- amorphous SiO2 with a methylated surface, used as a model of SiOCH, having 2.8 Si-CH3 and 1.4 OH per square nanometer, reaction O-[C4H12NSi]* + MoO2Cl2 → O-MoOCl2(O[C4H12NSi])* at a full inhibitor layer of bis(dimethylamino)dimethylsilane (bound by SiMe2(NMe2)2 + H* → SiC4H12N* + C2H7N; 0.7 per nm²), simulation cell cross-section 1.45 nm²: r2SCAN+rVV10 (remark: not checked against measurements; from a constrained structure, not a true saddle; one patch of a glass that a learned potential made; the slab may have a lower form) saddle-point energy relative to the isolated reactants 1.18 eV, reaction barrier from the adsorbed state 1.68 eV
- the reaction CF3C(O)CC(O)CF2O* → CF3C(O)CC(O)CFO* + F* on Cu(111): RPBE//rev-vdW-DF2 (remark: not checked against measurements) reaction energy with each species adsorbed separately -0.57 eV
- SiCl4 adsorbed on Ge(100)-(2×1), with one H on each dimer atom, coverage 0.78 per nm², intact: RPA@PBEsol//r2SCAN+rVV10 (remark: not checked against measurements) E_ad (negative values indicate attraction to the surface) -0.30 eV
- the gas-phase ion-pair formation e⁻ + TaCl2Br2 → TaCl2Br⁺ + Br⁻ + e⁻: r2SCAN-D4//ωB97X-D3(BJ) (remark: not checked against measurements) thermodynamic energy threshold E_thr at 0 K 7.88 eV
- a-InGaZnO4 (cooling rate 270 K/ps), O atom (bonded to 2 In and 1 Ga at 1.87 to 2.15 Å), undefected host, quenched structure no. 7: r2SCAN with semicore states (remark: such values missed their lab check; a learned potential made the glass) ¹⁷O quadrupole coupling constant (C_Q) 5.28 MHz
- an adlayer of PhMe on Mo(110), 1.75 nm² cell: optB88-vdW//rev-vdW-DF2 (remark: not checked against measurements) mean adsorption energy per adsorbate at 0.6 per nm² (negative values mean binding) -2.48 eV, mean adsorption energy per adsorbate at 1.1 per nm² (negative values mean binding) -2.45 eV, mean adsorption energy per adsorbate at 1.7 per nm² (negative values mean binding) -2.38 eV, mean adsorption energy per adsorbate at 2.3 per nm² (negative values mean binding) -2.26 eV
- w-Al0.75Sc0.25N with 6.25% Si and 2.08% compensating vacancies on the cation sublattice, (0001) film, biaxial strain ε = -1%, one Al32Sc12Si3N48 quasirandom cell, no domain walls: DFT-LDA (remark: not checked against measurements) e33 2.16 C m⁻², e31 -0.67 C m⁻², e15 -0.38 C m⁻², effective e31 of a clamped film -1.77 C m⁻²
- missing O atom near the interface of amorphous HfO2 with amorphous In3GaZn2O8, 2.8 Å deep in the a-In3GaZn2O8 layer measured from interface 2, bonded to 3 In and 1 Zn: r2SCAN meta-GGA (remark: one site in one model; shallow levels aren't counted; a lower structure may be missing) lowest-formation-energy charge state across the whole amorphous In3GaZn2O8 band gap 2 e